Calculated properties

We ran DFT-LDA on polar orthorhombic (Pca21) ZrO2 with In on 12.5% of the cation sites and Ta on 12.5% of the cation sites (stress-free, one quasi-random Zr24In4Ta4O64 cell) and found that its mean static dielectric constant at fixed strain is 24.7, its long-axis (a) static dielectric constant, strain-clamped is 21.7, its ε<sub>b</sub> at fixed strain (static) is 27.0 and its ε<sub>33</sub>^S (static, polar axis c) is 25.6.

We ran r²SCAN+rVV10 on polar o-Hf<sub>0.5</sub>Zr<sub>0.5</sub>O<sub>2</sub> with 6.25% of the cations replaced by Ge ((001) thin film under -1% biaxial strain, one quasirandom Hf<sub>15</sub>Zr<sub>15</sub>Ge<sub>2</sub>O<sub>64</sub> supercell) (remark: not checked against measurements) and found that its mean static dielectric constant at fixed strain is 22.9, its static dielectric constant perpendicular to the film plane at constant strain is 25.7, its direction-averaged optical permittivity is 4.86, its long-axis (a) static dielectric constant, strain-clamped is 18.8, its ε<sub>b</sub> at fixed strain (static) is 24.2 and its ε<sub>33</sub>^S (static, polar axis c) is 25.7.

We ran r²SCAN+rVV10 on monoclinic (P21/c) Hf0.5Zr0.5O2 with Ca on 3.12% of the cation sites and compensating vacancies on 1.56% of the O sites (clamped to the polar phase's (001) plane at +3% biaxial strain, in its own lowest orientation, one quasi-random Zr16Hf15CaO63 cell) (remark: not checked against measurements) and found that its mean static dielectric constant at fixed strain is 18.7, its ε<sub>zz</sub>(0) at fixed strain, z along the film normal, long and twofold axes perpendicular to z is 20.5, its direction-averaged optical permittivity is 4.65, its lowest eigenvalue of the clamped static dielectric tensor is 16.0, its intermediate principal static dielectric constant at constant strain is 19.7 and its highest principal static relative permittivity at constant strain is 20.6.

When HfO<sub>2</sub> (polar orthorhombic, No. 29) doped with Al and Ta on 6.25% and 6.25% of the cation sites respectively (fully relaxed Hf<sub>28</sub>Al<sub>2</sub>Ta<sub>2</sub>O<sub>64</sub> supercell, one special quasi-random structure) is calculated with r²SCAN+rVV10, the mean static dielectric constant at fixed strain is 21.8, the long-axis (a) static dielectric constant, strain-clamped is 18.7, the ε<sub>b</sub> at fixed strain (static) is 23.7 and the ε<sub>33</sub>^S (static, polar axis c) is 23.1.

When P21/c Hf<sub>0.5</sub>Zr<sub>0.5</sub>O<sub>2</sub> with 6.25% of the cations replaced by Gd, charge-balanced by O vacancies at 1.56% site concentration (coherent with the (001) plane of the polar phase at +3% biaxial strain, in its own most stable orientation, one SQS supercell (Hf<sub>15</sub>Zr<sub>15</sub>Gd<sub>2</sub>O<sub>63</sub>)) is calculated with DFT-LDA (remark: not checked against measurements), the mean static dielectric constant at fixed strain is 18.5, the ε<sub>zz</sub>(0) at fixed strain, z along the film normal, long and twofold axes perpendicular to z is 20.3, the direction-averaged optical permittivity is 5.04, the lowest eigenvalue of the clamped static dielectric tensor is 16.1, the intermediate principal static dielectric constant at constant strain is 19.1 and the highest principal static relative permittivity at constant strain is 20.3.

We ran r²SCAN on P21/c HfO<sub>2</sub> with 18.8% of the cations replaced by Sc, charge-balanced by O vacancies at 4.69% site concentration (fully relaxed Hf<sub>26</sub>Sc<sub>6</sub>O<sub>61</sub> supercell, one special quasi-random structure) and found that its mean static dielectric constant at fixed strain is 16.8, its lowest eigenvalue of the clamped static dielectric tensor is 14.5, its intermediate principal static dielectric constant at constant strain is 17.3 and its highest principal static relative permittivity at constant strain is 18.6.

When monoclinic Hf<sub>0.5</sub>Zr<sub>0.5</sub>O<sub>2</sub>, space group P21/c, with Ce substituted on 6.25% of the cation sublattice (coherent with the (001) plane of the polar phase at +1% biaxial strain, in its own most stable orientation, one SQS supercell (Hf<sub>15</sub>Zr<sub>15</sub>Ce<sub>2</sub>O<sub>64</sub>)) is calculated with GGA-PBEsol (remark: not checked against measurements), the mean static dielectric constant at fixed strain is 21.0, the static permittivity normal to the film at fixed strain, with its long axis along the film's normal and its twofold axis in the film's plane is 17.5, the direction-averaged optical permittivity is 5.31, the lowest eigenvalue of the clamped static dielectric tensor is 17.2, the intermediate principal static dielectric constant at constant strain is 22.5 and the highest principal static relative permittivity at constant strain is 23.5.

When Sn-doped t-HfO<sub>2</sub> (P42/nmc, 6.25% Sn on cation sites) (coherent with the (111) plane of the polar phase at +2% biaxial strain, in its own most stable orientation, one SQS supercell (Hf<sub>30</sub>Sn<sub>2</sub>O<sub>64</sub>)) is calculated with DFT-LDA (remark: the same calculation in r2SCAN+rVV10 missed its lab check; the tetragonal cell is distorted, and is tetragonal only on average), the mean static dielectric constant at fixed strain is 49.1, the static relative permittivity perpendicular to the film plane, strain held fixed, 4-fold axis inclined about 55° to the normal is 26.5, the lowest eigenvalue of the clamped static dielectric tensor is 17.9, the intermediate principal static dielectric constant at constant strain is 33.6 and the highest principal static relative permittivity at constant strain is 95.9.

When polar orthorhombic (Pca21) HfO<sub>2</sub> with Be on 6.25% of the cation sites and compensating vacancies on 3.12% of the O sites (fully relaxed Hf<sub>30</sub>Be<sub>2</sub>O<sub>62</sub> supercell, one special quasi-random structure) is calculated with DFT-LDA, the mean static dielectric constant at fixed strain is 21.1, the long-axis (a) static dielectric constant, strain-clamped is 18.5, the ε<sub>b</sub> at fixed strain (static) is 22.6 and the ε<sub>33</sub>^S (static, polar axis c) is 22.3.

We ran GGA-PBEsol on Al,Si-codoped m-Hf<sub>0.5</sub>Zr<sub>0.5</sub>O<sub>2</sub> (P21/c), 12.5% Al and 6.25% Si per cation site, compensating V_O on 3.12% of O sites (fully relaxed Hf<sub>13</sub>Zr<sub>13</sub>Al<sub>4</sub>Si<sub>2</sub>O<sub>62</sub> supercell, one special quasi-random structure) and found that its mean static dielectric constant at fixed strain is 18.1, its lowest eigenvalue of the clamped static dielectric tensor is 16.1, its intermediate principal static dielectric constant at constant strain is 19.0 and its highest principal static relative permittivity at constant strain is 19.3.

We ran GGA-PBEsol on anatase-phase TiO<sub>2</sub> with 1 Al substituted for Ti and 1 H inserted interstitially in a cell of 16 formula units (most stable of the configurations tested, unstressed P1 structure, axes as in ideal anatase with a ≤ b, single-domain constant-strain values at 0 K) (remark: the same calculation in r2SCAN+rVV10 missed its lab check) and found that its ⟨ε<sub>s</sub>⟩ is 46.5, its static dielectric constant along a is 55.5, its static κ along the b axis is 57.0 and its static relative permittivity along the c axis is 27.0.

When polar orthorhombic (Pca21) ZrO<sub>2</sub> with Nd on 6.25% of the cation sites and compensating vacancies on 1.56% of the O sites ((111) thin film under 0% biaxial strain, one quasirandom Zr<sub>30</sub>Nd<sub>2</sub>O<sub>63</sub> supercell) is calculated with r²SCAN+rVV10 (remark: not checked against measurements), the mean static dielectric constant at fixed strain is 25.9, the static dielectric constant perpendicular to the film plane at constant strain is 25.8, the direction-averaged optical permittivity is 5.00, the long-axis (a) static dielectric constant, strain-clamped is 21.8, the ε<sub>b</sub> at fixed strain (static) is 27.0 and the ε<sub>33</sub>^S (static, polar axis c) is 28.9.

When polar orthorhombic (Pca21) Hf<sub>0.5</sub>Zr<sub>0.5</sub>O<sub>2</sub> with Mn on 3.12% of the cation sites and compensating vacancies on 1.56% of the O sites (fully relaxed Zr<sub>16</sub>Hf<sub>15</sub>MnO<sub>63</sub> supercell, one special quasi-random structure) is calculated with r²SCAN, the mean static dielectric constant at fixed strain is 23.6, the long-axis (a) static dielectric constant, strain-clamped is 20.4, the ε<sub>b</sub> at fixed strain (static) is 25.1 and the ε<sub>33</sub>^S (static, polar axis c) is 25.2.

We ran HSE on tetragonal (P42/nmc) HfO2 with Y on 12.5% of the cation sites and compensating vacancies on 3.12% of the O sites, with the dopants clustered on neighbouring sites (fully relaxed Hf<sub>28</sub>Y<sub>4</sub>O<sub>62</sub> supercell) (remark: the same calculation in r2SCAN+rVV10 missed its lab check; the tetragonal cell is distorted, and is tetragonal only on average; the cell is held, and may deform if free; linear only in small fields; functionals disagree widely) and found that its mean static dielectric constant at fixed strain is 29.8, its lowest eigenvalue of the clamped static dielectric tensor is 19.8, its intermediate principal static dielectric constant at constant strain is 30.8 and its highest principal static relative permittivity at constant strain is 38.8.

When Ga,F-codoped monoclinic ZrO<sub>2</sub> (P21/c) with Ga on 6.25% of cation sites and F on 3.12% of anion sites (fully relaxed Zr<sub>30</sub>Ga<sub>2</sub>O<sub>62</sub>F<sub>2</sub> supercell, one special quasi-random structure) is calculated with r²SCAN, the mean static dielectric constant at fixed strain is 19.5, the lowest eigenvalue of the clamped static dielectric tensor is 16.3, the intermediate principal static dielectric constant at constant strain is 20.7 and the highest principal static relative permittivity at constant strain is 21.5.

When tetragonal HfO<sub>2</sub> in P42/nmc with Y at 3.12% and Gd at 3.12% of the cation sites and O vacancies at 1.56% of the O sites for charge neutrality (fully relaxed Hf<sub>30</sub>YGdO<sub>63</sub> supercell, one special quasi-random structure) is calculated with GGA-PBEsol (remark: the same calculation in r2SCAN+rVV10 missed its lab check; functionals disagree widely), the mean static dielectric constant at fixed strain is 61.4, the lowest eigenvalue of the clamped static dielectric tensor is 21.6, the intermediate principal static dielectric constant at constant strain is 78.5 and the highest principal static relative permittivity at constant strain is 84.0.

When P21/c Hf<sub>0.5</sub>Zr<sub>0.5</sub>O<sub>2</sub> with 12.5% of the cations replaced by Ga, charge-balanced by O vacancies at 3.12% site concentration (coherent with the (001) plane of the polar phase at 0% biaxial strain, in its own most stable orientation, one SQS supercell (Hf<sub>14</sub>Zr<sub>14</sub>Ga<sub>4</sub>O<sub>62</sub>)) is calculated with r²SCAN+rVV10 (remark: not checked against measurements), the mean static dielectric constant at fixed strain is 18.0, the static permittivity normal to the film at fixed strain, with its long axis along the film's normal and its twofold axis in the film's plane is 15.8, the direction-averaged optical permittivity is 4.62, the lowest eigenvalue of the clamped static dielectric tensor is 15.6, the intermediate principal static dielectric constant at constant strain is 19.1 and the highest principal static relative permittivity at constant strain is 19.4.

When La,Y-codoped m-HfO<sub>2</sub> (P21/c), 6.25% La and 6.25% Y per cation site, compensating V_O on 3.12% of O sites (fully relaxed Hf<sub>28</sub>La<sub>2</sub>Y<sub>2</sub>O<sub>62</sub> supercell, one special quasi-random structure) is calculated with r²SCAN, the mean static dielectric constant at fixed strain is 19.0, the lowest eigenvalue of the clamped static dielectric tensor is 16.2, the intermediate principal static dielectric constant at constant strain is 19.7 and the highest principal static relative permittivity at constant strain is 21.0.

When Sc-doped tetragonal (P42/nmc) ZrO<sub>2</sub> with Sc on 6.25% of cation sites and compensating vacancies on 1.56% of O sites (coherent with the (111) plane of the polar phase at -1% biaxial strain, in its own most stable orientation, one SQS supercell (Zr<sub>30</sub>Sc<sub>2</sub>O<sub>63</sub>)) is calculated with r²SCAN (remark: the same calculation in r2SCAN+rVV10 missed its lab check), the mean static dielectric constant at fixed strain is 56.1, the static relative permittivity perpendicular to the film plane, strain held fixed, 4-fold axis inclined about 55° to the normal is 74.3, the lowest eigenvalue of the clamped static dielectric tensor is 19.3, the intermediate principal static dielectric constant at constant strain is 49.1 and the highest principal static relative permittivity at constant strain is 99.9.

When Pca21-phase ZrO<sub>2</sub> doped with 6.25% Y and 3.12% Ge (cation-site basis) and containing 1.56% compensating O vacancies (O-site basis) (fully relaxed Zr<sub>29</sub>Y<sub>2</sub>GeO<sub>63</sub> supercell, one special quasi-random structure) is calculated with r²SCAN, the mean static dielectric constant at fixed strain is 27.2, the long-axis (a) static dielectric constant, strain-clamped is 21.7, the ε<sub>b</sub> at fixed strain (static) is 28.0 and the ε<sub>33</sub>^S (static, polar axis c) is 31.8.

When Gd,Ge-codoped m-HfO<sub>2</sub> (P21/c), 12.5% Gd and 6.25% Ge per cation site, compensating V_O on 3.12% of O sites (fully relaxed Hf<sub>26</sub>Gd<sub>4</sub>Ge<sub>2</sub>O<sub>62</sub> supercell, one special quasi-random structure) is calculated with DFT-LDA (remark: a more distorted form of the stress-free monoclinic phase is lower), the mean static dielectric constant at fixed strain is 17.1, the lowest eigenvalue of the clamped static dielectric tensor is 15.0, the intermediate principal static dielectric constant at constant strain is 17.4 and the highest principal static relative permittivity at constant strain is 18.9.

When polar orthorhombic (Pca21) Hf0.5Zr0.5O2 with Ga on 6.25% of the cation sites and compensating vacancies on 1.56% of the O sites ((001) film at -3% biaxial strain, one quasi-random Hf15Zr15Ga2O63 cell) is calculated with GGA-PBEsol (remark: not checked against measurements), the mean static dielectric constant at fixed strain is 24.1, the static dielectric constant perpendicular to the film plane at constant strain is 29.1, the direction-averaged optical permittivity is 5.29, the long-axis (a) static dielectric constant, strain-clamped is 19.8, the ε<sub>b</sub> at fixed strain (static) is 23.5 and the ε<sub>33</sub>^S (static, polar axis c) is 29.1.

We ran r²SCAN on polar orthorhombic (Pca21) HfO2 with Mg on 6.25% of the cation sites and compensating vacancies on 3.12% of the O sites ((001) film at 0% biaxial strain, one quasi-random Hf30Mg2O62 cell) (remark: not checked against measurements) and found that its mean static dielectric constant at fixed strain is 21.2, its static dielectric constant perpendicular to the film plane at constant strain is 22.7, its direction-averaged optical permittivity is 4.57, its long-axis (a) static dielectric constant, strain-clamped is 18.7, its ε<sub>b</sub> at fixed strain (static) is 22.2 and its ε<sub>33</sub>^S (static, polar axis c) is 22.7.

When P21/c HfO<sub>2</sub> with 3.12% of the cations replaced by Mg, charge-balanced by O vacancies at 1.56% site concentration (coherent with the (111) plane of the polar phase at -2% biaxial strain, in its own most stable orientation, one SQS supercell (Hf<sub>31</sub>MgO<sub>63</sub>)) is calculated with r²SCAN+rVV10 (remark: not checked against measurements; the monoclinic phase is strongly distorted), the mean static dielectric constant at fixed strain is 20.1, the static permittivity normal to the film at fixed strain, with its long axis at about 55° to the film's normal, its twofold axis at about 55° to the film's normal and the normal within its acute angle is 19.3, the direction-averaged optical permittivity is 4.51, the lowest eigenvalue of the clamped static dielectric tensor is 14.7, the intermediate principal static dielectric constant at constant strain is 19.5 and the highest principal static relative permittivity at constant strain is 26.0.